Calculated properties

Calculations on interstitial O near the interface in model 2 of a-SiO$_{2}$ on a-InGaZnO$_{4}$ (in amorphous InGaZnO$_{4}$, 1.1 Å from interface 2, coordinated by 2 In and 1 Zn in charge state +2 and by 2 In and 1 Zn in charge state -2) with DFT-HSE06 (remark: one site in one model; this method missed its lab check) yield an isotropic O-17 hyperfine coupling of the atom with the most spin (charge state -1) of -81.1 MHz.
With HSE06-D3(BJ)//r2SCAN+rVV10, we obtain for the reaction O-H* + O-SiHCl2* → (O)2SiHCl* + HCl (later ligand exchange; following O-H* + SiHCl3 → O-SiHCl2* + HCl; the grafted Si is bonded to one O of the surface) on amorphous SiO$_{2}$ with 4.1 OH/nm² (A = 1.45 nm² per surface cell) (remark: r2SCAN+rVV10 missed its lab check on barriers; one patch of a glass that a learned potential made) an activation barrier of 1.13 eV, a reverse barrier (from the adsorbed products) of 1.12 eV and an overall barrier (largest rise from any state to a later one, desorption included) of 1.13 eV.
Calculations on gaseous Al2(NEt2)2(tBu)2Cl2 in the saturated vapor over solid Al2(NEt2)2(tBu)2Cl2 (molecular crystal (hypothetical), prototype: Ga analogue, space group: P-1, f.u. per primitive cell: 1) with r2SCAN+rVV10//rev-vdW-DF2 (remark: the same calculation in rev-vdW-DF2 missed its lab check on differences between like compounds; melting and decomposition are ignored) yield a mole fraction (at the temperature where the vapor pressure is 1 Torr) of 1.
Calculations on the reaction cyclo[CH2CH2CH2CH2CHCH]* → cyclo[CH2CH2CH2CHCHCH]* + H* on Si-terminated C49-TiSi2(021) (axes a < c < b) with optB88-vdW//rev-vdW-DF2 (remark: not checked against measurements; the surface itself rearranges) yield a reaction energy (each species adsorbed separately) of 0.19 eV.
Calculations on *WBr₅ + *SiCl₃ → *WBr₄ + *SiBrCl₃ on Si-terminated tetragonal-phase WSi₂(112) with r2SCAN+rVV10//rev-vdW-DF2 (remark: this method puts whole depositions too far uphill; the surface itself rearranges) yield a reaction energy (each species adsorbed separately) of 1.29 eV.
With ωB97M-V//ωB97X-D3(BJ), we obtain for the reaction ZrF$_{4}$(g) → ZrF$_{3}$(g) + F(g) (remark: not checked against measurements) a bond dissociation energy at 0 K of 6.71 eV.
With r2SCAN on r2SCAN+rVV10 geometries, we obtain for an O atom (bonded to N, and to Al of the surface) of intact adsorbed N2O on amorphous Al$_{2}$O$_{3}$ with a surface fluorine density of 7.2 nm⁻² (adsorbate coverage of 0.90 per nm²) (remark: one small patch, and a learned potential made the glass; the surface is metastable, as it has a lower form) a Bader charge of O (ground state) of -0.48 e, a Bader charge of O (with the core hole, counting its charge) of -0.28 e and an adsorbate's gain of Bader electrons with the core hole (which overstates the charge transfer) of 0.12.
Calculations on the magnesium interstitial in GaAs with HSE06 + a hydrogenic model with r2SCAN's band mass (remark: a lower state may be missing; spin-orbit coupling matters here, and is left out; this method missed its lab check) yield a transition level above valence band (+2/+1) of 1.33 eV, a transition level below conduction band (+2/+1) of 0.02 eV, a transition level above valence band (+1/0) of 1.36 eV and a transition level below conduction band (+1/0) of 0.00 eV.
Calculations on Cu$_{2}$Al$_{3}$ (P-3m1, trigonal) ((11-20) single crystal, in-plane transport perpendicular to [0001], fully diffuse surface scattering (p = 0)) with r2SCAN + a Boltzmann size-effect model (remark: not checked against measurements; its bulk resistivity comes from a calculation that missed its lab check) yield a square-wire resistivity at 295 K (5 nm wide) of 34.6 μΩ cm, a square-wire resistivity at 295 K (10 nm wide) of 20.3 μΩ cm and a square-wire resistivity at 295 K (20 nm wide) of 13.0 μΩ cm.
With DFT-r2SCAN, we obtain for interstitial Mo in monoclinic HfO2 (P21/c) (net spin 1 μB at charge -1 and 0 μB at charge -2) (remark: this method missed its lab check) a transition level above valence band (-1/-2) of 4.47 eV and a transition level below conduction band (-1/-2) of 0.12 eV.
Calculations on a Zn atom (neighbours O at 1.86, 2.06 and 2.08 Å; H at 1.59 Å; nearest metal In at 2.96 Å; 1.59 Å from the defect) at interstitial H (charge -1; as H on metal; nearest metals Zn at 1.6 Å, Zn at 1.7 Å, In at 3.3 Å, Zn at 3.4 Å and Zn at 3.4 Å) in low-density a-InGaZnO$_{4}$ (ρ = 5.24 g/cm³) with LAK ΔSCF on r2SCAN geometries (remark: not checked against measurements; a learned potential made the glass; usually not the lowest form at this charge; without the cell's charged background, about 0.2 eV higher per unit of positive charge) yield a core-level Zn 2p binding-energy shift (relative to its element's mean in the defect-free film) of -0.01 eV.
Calculations on the reaction 1/2 N2(g) → N(surface) on bare Ru(0001) following nitrogen adsorption, 1.3 × 10¹⁴ cm⁻² N added (surface area of 0.76 nm² per cell) with r2SCAN+rVV10 (remark: this method missed its lab check) yield a mean reaction energy (from zero up to this coverage) of -1.43 eV.
Calculations on substitutional vanadium (V on W) in free-standing 1L 2H-WS$_{2}$ with rev-vdW-DF2 (remark: depends on the cell's size; such values missed their lab check) yield a transition level above valence band (+1/0) of -0.29 eV, a transition level below conduction band (+1/0) of 2.15 eV and a transition level relative to the vacuum level (+1/0) of -6.21 eV.
With detailed balance with unit sticking on rev-vdW-DF2, we obtain for Si$_{2}$Cl$_{6}$(ads) on CoSi$_{2}$(111) with Si termination (remark: this method missed its lab check on binding energies) a log10 of the desorption rate constant in s⁻¹ (200 °C) of 12.5, a log10 of the desorption rate constant in s⁻¹ (300 °C) of 13.2 and a log10 of the desorption rate constant in s⁻¹ (400 °C) of 13.7.
With HSE06 (relaxed in HSE06), we obtain for a single N-for-O substitution in an amorphous oxide with cation composition In:Ga:Zn = 2:2:1 (O site, original bond lengths 1.93 Å (Ga), 2.09 Å (In), 2.15 Å (Zn), 2.15 Å (In)) (remark: a learned potential made the glass; not checked against measurements, and a related check on crystals missed; the RPA puts such levels lower in energy; one site in one model) a transition level below conduction band (+1/-1) of 0.82 eV.
Calculations on the gas-phase reaction Hf(NMe2)4(py) → Hf(NMe2)4 + pyridine (py: pyridine) with r2SCAN-D4//PBE0-D3(BJ) (remark: not checked against measurements) yield a bond dissociation enthalpy at 298 K of 57.8 kJ/mol.